Calculations on NEt3 adsorbed on TiN(111), with a full layer of O in the places of the next N (associative (non-dissociative) adsorption at 1.08 nm⁻²) with r2SCAN+rVV10 (remark: an idealized termination; a bond of the surface opens) yield a shortest N_ads–Ti_surf bond distance of 2.14 Å and a largest C-N bond length change upon adsorption of 0.044 Å.